Crystal & Symmetry & System & Method & Work function [eV] & measured \\
\hline
Heusler Au₂InSc(110) surface & - & - & r2SCAN meta-GGA & 4.23 & - \\
Cu₂HfZn(221) surface & Fm-3m, no. 225 & - & r2SCAN+rVV10 & 3.78 & - \\
Au₂GaSc(110) surface & Fm-3m, no. 225 & - & r2SCAN meta-GGA & 4.22 & - \\
LaRhSn₂(131) surface & Cmcm, no. 63 & - & r2SCAN+rVV10 & 4.00 & - \\
Au₂Sc(112) surface & I4/mmm, no. 139 & - & r2SCAN meta-GGA & 3.51 & - \\
HfOs₂Zr(100) surface & Fm-3m, no. 225 & - & r2SCAN meta-GGA & 3.40 & - \\
W2OsB2 & Pnnm & (110) surface & r2SCAN+rVV10 & 4.90 & - \\
B₂CeOs₂(010) surface & Fddd, no. 70 & - & r2SCAN+rVV10 & 4.06 & - \\
Y2MgIr2 & Immm & (101) surface & r2SCAN meta-GGA & 3.11 & - \\
Ir₂Si₂Sr(001) surface & I4/mmm, no. 139 & - & r2SCAN+rVV10 & 1.75 & - \\
Ge₂Mg₂Y(113) surface & P4/mmm, no. 123 & - & r2SCAN meta-GGA & 4.15 & - \\
Au₂ZnZr(211) surface & Fm-3m, no. 225 & - & r2SCAN+rVV10 & 4.24 & - \\
AuSc(221) surface & Pm-3m, no. 221 & - & r2SCAN meta-GGA & 3.40 & - \\
Au₄Sc(231) surface & I4/m, no. 87 & - & r2SCAN meta-GGA & 4.63 & - \\
AcGa₂Mg₂(111) surface & P4/mmm, no. 123 & - & r2SCAN meta-GGA & 3.67 & - \\
Heusler AlCu₂Hf(211) surface & - & - & r2SCAN+rVV10 & 4.02 & - \\
L21 AlCu₂Zr(331) surface & - & - & r2SCAN+rVV10 & 4.00 & - \\
Ge₂Mg₂Th(111) surface & P4/mmm, no. 123 & - & r2SCAN meta-GGA & 3.89 & - \\
AlB2-type B₂Zr(11-22) surface & - & - & r2SCAN+rVV10 & 3.81 & B2Zr (P6/mmm): work function = 3.7 eV (probably effective work function, type uncertain, thermionic emission) \\
GaIr₂Y₂(001) surface & Immm, no. 71 & - & r2SCAN meta-GGA & 2.59 & - \\
Zn16S15Cl & I-43m & (100) surface & r2SCAN meta-GGA & 4.60 & - \\
RhSn₂Sr(010) surface & Cmcm, no. 63 & - & r2SCAN+rVV10 & 2.55 & - \\
Ca₂Ir₂Mg(112) surface & Immm, no. 71 & - & r2SCAN meta-GGA & 3.49 & - \\
inverse perovskite Ba₃OPb(110) surface & - & - & r2SCAN+rVV10 & 1.84 & - \\
hexagonal B₂Ta(11-22) surface & - & - & r2SCAN+rVV10 & 4.37 & B2Ta (P6/mmm): work function = 4.06 eV (extrapolated to 0 K from linear high-temperature dependence) \\
Li₂PbRh(110) surface & F-43m, no. 216 & - & r2SCAN+rVV10 & 3.92 & - \\
Sc3AlO & Pm-3m & (110) surface & r2SCAN+rVV10 & 2.92 & - \\
Au₃Sc₂(110) surface & I4/mmm, no. 139 & - & r2SCAN meta-GGA & 4.02 & - \\
LiIrIn2 & Fm-3m & (110) surface & r2SCAN meta-GGA & 4.26 & - \\
OsZr(100) surface & Pm-3m, no. 221 & - & r2SCAN meta-GGA & 3.39 & - \\